First-principles data

| formula | symmetry | functional | result |
|---|---|---|---|
| Ge$_{2}$MgO$_{5}$ | P-1, No. 2 | r2SCAN shifted to the HSE06 gap | refractive index at 589 nm in a direction 50° from the b axis 1.82; refractive index (589 nm, 51° from c) 1.85; refractive index (589 nm, 48° from c) 1.87 |
| Ba2Nb3WO12 | R-3m | r2SCAN+U shifted to the HSE06 gap | ordinary-ray index of refraction at a wavelength of 589 nm 2.37; index of refraction along c at a wavelength of 589 nm 2.45 |
| NaO$_{4}$RbSb$_{2}$ | C2, No. 5 | r2SCAN shifted to the HSE06 gap | refractive index n$_{b}$ at 589 nm 1.84; n (λ = 589 nm, E nearly ⊥ bc) 1.89; refractive index (589 nm, 7° from c) 1.99 |
| Br$_{4}$Pd$_{4}$Te$_{3}$ | P-1, No. 2 | r2SCAN+rVV10 shifted to the HSE06 gap | refractive index at 589 nm in a direction 40° from the b axis 3.67; refractive index (589 nm, 30° from c) 3.73; refractive index for 589 nm light polarised at an angle of 46° to the a-axis 3.95 |